Calculated properties

| compound | space group | system | functional | remark | result | observed |
|---|---|---|---|---|---|---|
| MgPdHg2Bi2 | F222, orthorhombic | - | PBE | - | magnetization M 0.0 μB/atom | - |
| Ca4Gd3I17 | Cm | - | r2SCAN | - | crystallographic density Dx 4.07 g/cm^3; formation energy with respect to competing phases 55 meV/atom; E_coh per atom 3.43 eV/atom | - |
| CaBi2Cl2 | R-3m, rhombohedral | - | r2SCAN+rVV10 | - | enthalpy of formation -1.6 eV/atom | - |
| EuSi(PO4)2 | R-3, rhombohedral | - | r2SCAN | the magnetic order is undecided | highest magnetic moment on any atom 6.87 Bohr magnetons; saturation magnetization 0.61 T; ferromagnetic stabilization energy relative to the lowest competing magnetic order 0.0 meV per magnetic atom | - |
| Tl2PbBr4 | Pbam | - | r2SCAN+rVV10 | - | V/N 36 Å^3/atom | - |
| K2Bi2SnSe6 | P-31m, trigonal | - | r2SCAN+rVV10 | - | magnetization M 0.0 μB/atom | - |
| lithium zinc silicate (Li2ZnSiO4) | P-42m, tetragonal | - | r2SCAN | - | V/N 10 Å^3/atom | - |
| KSr3GeCl3 | I4132, cubic | - | HSEsol | - | enthalpy of formation -1.7 eV/atom | - |
| Nb3Co4Sb4 | P-43m, cubic | - | PBE | - | highest magnetic moment on any atom 0.22 Bohr magnetons; saturation magnetization 0.05 T; spin polarization ratio at the Fermi energy (absolute value) 82 %; ferromagnetic stabilization energy relative to the lowest competing magnetic order 4.2 meV per magnetic atom | - |
| KY2CuSe4 | Cmcm, orthorhombic | - | r2SCAN+rVV10 | - | crystallographic density Dx 4.91 g/cm^3; formation energy with respect to competing phases -16 meV/atom; E_coh per atom 4.84 eV/atom | - |
| Yb3O4Cl | P4/mmm, tetragonal | U: 5, valence: 3 | r2SCAN+U, with Yb³⁺ and U = 5 eV | - | energy gap Eg including the 4f states at the r2SCAN+U level 1.45 eV | - |
| CaMgMn2Ge2 | P4mm | - | r2SCAN | - | V/N 20 Å^3/atom | - |
| potassium perchlorate (KClO4) | P41212, tetragonal | - | evGW0 from r2SCAN | - | minimum vertical QP gap in eigenvalue-only self-consistent GW with fixed W (evGW0) 10.42 eV | KClO4 (Pnma): band gap = 6.0 eV (approximate value) |
| ZrCo4P2 | P42/mnm, tetragonal | - | r2SCAN | - | modulus of rigidity (G) 110 GPa; Young's modulus E 279 GPa | - |
| YPO4·H2O | P32, trigonal | - | r2SCAN+rVV10 | - | V/N 10 Å^3/atom | - |
| Rb4Mn3Br12 | R-3m, rhombohedral | - | r2SCAN+U+rVV10 | - | enthalpy of formation -1.5 eV/atom | - |
| CaSnF6 | Fm-3m, cubic | - | r2SCAN | - | enthalpy of formation -3.3 eV/atom | - |
| Co2ZnAl4 | I4/mmm, tetragonal | - | r2SCAN | - | enthalpy of formation -0.2 eV/atom | - |
| CsLiF2 | C2/c, monoclinic | - | PBE | - | enthalpy of formation -2.8 eV/atom | - |
| HgMoF3 | Pm-3m | - | r2SCAN+U | - | magnetization M 0.0 μB/atom | - |
| RbTh2Se6 | Immm, orthorhombic | - | HSEsol | - | V/N 29 Å^3/atom | - |
| KAuBr4 | P21/c | - | r2SCAN+rVV10 | - | V/N 31 Å^3/atom | - |
| CaFe4Al8 | I4/mmm, tetragonal | - | r2SCAN | - | stabilisation of the most favourable collinear or non-collinear magnetic structure with respect to FM 0.0 meV per magnetic atom | - |
| nickel metasilicate (NiSiO3) | R-3, rhombohedral | - | r2SCAN | - | magnetization M 0.0 μB/atom | - |
| EuGaO2Cl | C2/m | - | r2SCAN+U, with Eu²⁺ and U = 5 eV | - | bottom of the unoccupied 4f states (r2SCAN+U) 12.5 eV; r2SCAN+U energy of the highest occupied 4f state 2.1 eV | - |
| Co7Al | Fm-3m, cubic | - | r2SCAN | - | V/N 11 Å^3/atom | - |
| LiMg2Be2B | R-3m | - | r2SCAN | - | bulk modulus 47 GPa | - |
| Li4Ni3F12 | R-3, rhombohedral | - | r2SCAN+U | the magnetic order is undecided | highest magnetic moment on any atom 1.74 Bohr magnetons; saturation magnetization 0.25 T; ferromagnetic stabilization energy relative to the lowest competing magnetic order 0.0 meV per magnetic atom | - |
| Ti2TaC2 | P63/mmc | - | r2SCAN | - | crystallographic density Dx 8.04 g/cm^3; E_coh per atom 7.28 eV/atom | - |
| ScRu2 | Fd-3m, cubic | - | PBE | - | enthalpy of formation -0.3 eV/atom | - |
| SrAs2O6 | P-31m | - | PBE | - | magnetization M 0.0 μB/atom | - |
| Rb2SiTe2S | C2/m, monoclinic | - | r2SCAN | - | V/N 37 Å^3/atom | - |